| Crystal | Symmetry | Case | Theory | Work function [eV] |
|---|---|---|---|---|
| (100) CaC2-type C2Y surface | - | thickness t = 3.6 Å | DFT-LDA | 3.95 |
| tungsten molybdenum carbide (WMoC) | #119 | (100) slab, thickness t = 8.6 Å | DFT (r2SCAN) | 4.32 |
| (11-20) WC-type MoP surface | - | thickness t = 9.7 Å | DFT (PBE) | 4.56 |
| (010) ordered Hf0.8Zr0.2N surface | #71 | thickness t = 6.8 Å | DFT (r2SCAN) | 2.11 |